First-principles data

## Li2RhIn in F-43m
DFT-LDA results
density of states within about 0.2 eV of the Fermi level: 0.341 states/eV per atom
mean Fermi velocity: 7.727 10⁵ m/s

## InGaAlP$_{3}$ in P3m1, +2.4% strain along [0001], no Poisson relaxation
PET-OMAD-S+D3(BJ) (machine-learned potential) results
energy relative to the unstrained cell: 5.763 meV/atom
uniaxial stress, positive in tension: 3.558 GPa

## ZrTaGe2 (zirconium tantalum germanide) in No. 166
GGA-PBEsol results
lowest optical phonon at the zone centre (negative if imaginary): 128.8 cm⁻¹
resistivity from phonons at 300 K (in the basal plane): 46.00 μΩ cm
resistivity from phonons at 300 K (along c): 45.85 μΩ cm
electron-phonon coupling constant λ: 0.676
electrons' mean free path at 300 K: 3.454 nm

## YTl in R-3m
DFT-LDA results
density of states within about 0.4 eV of the Fermi level: 0.659 states/eV per atom